Calculated properties

Task: estimate the r2SCAN ΔSCF on r2SCAN+rVV10 geometries result for a surface Mo atom (bonded to H and 10 Mo, and to C of the adsorbate; level with the adsorbate-free surface's top heavy atom; one of 2 alike) beside reacted SiMe2(NMe2)2 (split into C5H15N2Si (on Mo) and CH3 (on Mo)) on clean Mo(110) (adsorbed at an areal density of 0.89/nm²) (remark: its lab check passed, but had no case like this; other products may be lower).
Answer: Mo 3d5/2 core-level binding energy relative to E_F (calibrated against one experimental peak) 227.73 eV, Mo 3d5/2 core-level shift with respect to the substrate line -0.16 eV, Mo 3d5/2 BE shift from the substrate line (initial-state part only) -0.05 eV and core-hole screening contribution to the Mo 3d5/2 BE shift relative to the substrate signal -0.11 eV